Formula; Symmetry; Case; measured; Method; Remark; Result
Hf3ZrC2N2; P4/mmm, tetragonal; -; -; PBEsol; -; DOS within ~0.2 eV of EF 0.218 states/eV per atom
Ta2W2Mo; I4mm, tetragonal; -; -; PBEsol; -; DOS within ~0.2 eV of EF 0.498 states/eV per atom
Ta3W; Immm; -; -; vdW-DF-C09; -; "DOS within ~0.2 eV of EF 0.940 states/eV per atom; average band velocity magnitude at EF 5.155 10⁵ m/s"
Zr2SSeTe2; P3m1, trigonal; -0.5% uniaxial strain along [11-20]; -; r2SCAN+D3(BJ)-ATM; -; "DOS within ~0.2 eV of EF 0.131 states/eV per atom; E(ε) − E(0) 0.201 meV per atom; uniaxial stress σ (positive in tension) -0.424 GPa"
HfTiIr2Ag2Ga2; P-4m2; -; -; LDA; -; DOS within ~0.2 eV of EF 0.694 states/eV per atom
BaMgGaSn2; I-4m2, tetragonal; -; -; r2SCAN; -; DOS within ~0.2 eV of EF 0.444 states/eV per atom
Mn3Si; P63/mmc; -; Mn3Si (Heusler type, Fm-3m): ordered moment = 0.2 μB (for Mn, Mn II site, approximate); LDA; not the ground state; "DOS within ~0.2 eV of EF 1.297 states/eV per atom; electron spin polarization in an energy window around EF 43.31 %; largest single-site spin moment (m_max) 1.460 μ_B"
NbIr3; Pm-3m; -; -; r2SCAN; -; "DOS within ~0.2 eV of EF 0.346 states/eV per atom; average band velocity magnitude at EF 6.575 10⁵ m/s"